Simulation summary

Within ωB97M-V//r²SCAN+rVV10, Zn(iPr)2 adsorbed on α-cristobalite SiO2(101) with 4.9 single silanols per nm² (not dissociated, surface concentration 0.61E14 cm-2) (remark: the same calculation in r2SCAN+rVV10 missed its lab check) is found to have an adsorbate binding energy E_b (more negative = stronger binding) of -0.79 eV.

Within rev-vdW-DF2, MoHCp(CO)3 adsorbed on Mo(110) (remark: this method missed its lab check; some starts fell apart, so it may be short-lived) is found to have an adsorption energy ΔE_ads (exothermic negative) of -5.47 eV and a formation energy relative to Mo(s), CH4(g), H2O(g) and H2(g) of 5.91 eV.

Within r²SCAN+rVV10, InMe3 adsorbed on Si(100)-(2×1), with one NH2 and one H on each dimer, and every NH2 on the same side of the row (not dissociated, surface concentration 0.85E14 cm-2) (remark: not checked against measurements) is found to have an adsorbate binding energy E_b (more negative = stronger binding) of -0.96 eV.

Within RPBE//rev-vdW-DF2, SiF2 adsorbed on silicon-terminated C54-TiSi2(111) after deposition of 17.6 at./nm² of silicon (A = 1.36 nm²) (remark: the same calculation in rev-vdW-DF2 missed its lab check on clean surfaces; the surface itself rearranges; the layer rearranges into a lower form than its reference; the layer has a lower arrangement that the search missed; the search may have missed a lower arrangement of the layer) is found to have an adsorption energy ΔE_ads (exothermic negative) of -2.19 eV and an adsorption energy relative to that on the clean surface (positive = destabilized) of -0.98 eV.

HBr on (2×1) Si0.5Ge0.5(100) with the dimer dangling bonds saturated by chlorine, one Cl per dimer atom (not dissociated, surface concentration 0.82E14 cm-2) was studied in r²SCAN+rVV10 (remark: not checked against measurements; one random arrangement of the alloy), where its adsorbate binding energy E_b (more negative = stronger binding) equals -0.17 eV.

Within r²SCAN+rVV10, Ti(OiPr)4 adsorbed on bare monoclinic HfO2(-111) (coverage 0.57 per nm², intact) (remark: not checked against measurements) is found to have an adsorbate binding energy E_b (more negative = stronger binding) of -3.94 eV.

CoCp(CO)2 adsorbed on bare amorphous InGaZnO4 (not dissociated, surface concentration 0.86E14 cm-2) was studied in r²SCAN+rVV10 (remark: not checked against measurements; one small patch, and a learned potential made the glass; a bond of the surface opens), where its adsorbate binding energy E_b (more negative = stronger binding) equals -2.43 eV.

Within r²SCAN+rVV10, the CF3/α-Al2O3(0001) adsorption system, bare surface (not dissociated, surface concentration 0.73E14 cm-2) (remark: not checked against measurements) is found to have an adsorbate binding energy E_b (more negative = stronger binding) of -0.45 eV.

Ta(NtBu)(NEt2)3 adsorbed on Ru(0001), with a quarter layer of O in hcp hollows (2×2) (not dissociated, surface concentration 0.57E14 cm-2) was studied in r²SCAN+rVV10 (remark: not checked against measurements), where its adsorbate binding energy E_b (more negative = stronger binding) equals -2.50 eV.

N2 adsorbed on β-Si3N4(0001) with 6.0 OH and 6.0 NH per nm² (coverage 0.67 per nm², intact) was studied in ωB97M-V//r²SCAN+rVV10 (remark: not checked against measurements; the surface is metastable, as it has a lower form), where its adsorbate binding energy E_b (more negative = stronger binding) equals -0.16 eV.

Within r²SCAN+rVV10//rev-vdW-DF2, HCN(ads) on Ir(111) (remark: the same calculation in rev-vdW-DF2 missed its lab check) is found to have an adsorption energy ΔE_ads (exothermic negative) of -1.67 eV and a ΔE_f (vs. CH4(g), NH3(g), H2(g)) of 1.92 eV.

SiF4 on Si-terminated tetragonal MoSi2(112) was studied in r²SCAN+rVV10//rev-vdW-DF2 (remark: the same calculation in rev-vdW-DF2 missed its lab check), where its adsorption energy ΔE_ads (exothermic negative) equals -0.26 eV and its ΔE_f (vs. HF(g), SiH4(g), H2(g)) equals -5.80 eV.

AlMe2Cl adsorbed on bare wurtzite ZnO(10-10) (coverage 0.75 per nm², intact) was studied in r²SCAN+rVV10 (remark: not checked against measurements; counts from the monomer, though the vapour can be largely dimers; at best metastable, as a reacted form is lower in r2SCAN+rVV10), where its adsorbate binding energy E_b (more negative = stronger binding) equals -2.87 eV.

TiCl4 adsorbed on TiN(111), with a full layer of NH in the places of the next N (coverage 1.08 per nm², intact) was studied in vdW-DF2 (remark: not checked against measurements; an idealized termination), where its adsorbate binding energy E_b (more negative = stronger binding) equals -1.00 eV.

Within r²SCAN+rVV10//rev-vdW-DF2, HCl adsorbed on Co/Si-terminated CoSi(100) precovered with 16.2 Si per nm² (1.17 nm² cell) (remark: the same calculation in rev-vdW-DF2 missed its lab check on clean surfaces; the surface itself rearranges; the layer rearranges into a lower form than its reference; the layer is metastable; the slab's lower magnetic state isn't used) is found to have an adsorption energy ΔE_ads (exothermic negative) of -0.78 eV.

Within RPBE-D3//r²SCAN+rVV10, CF2/m-ZrO2(-111) (clean surface) (not dissociated, surface concentration 0.75E14 cm-2) (remark: not checked against measurements; partly dissociated, with a bond stretched by over 18%; at best metastable, as a reacted form is lower in r2SCAN+rVV10; a bond of the surface opens) is found to have an adsorbate binding energy E_b (more negative = stronger binding) of -1.51 eV.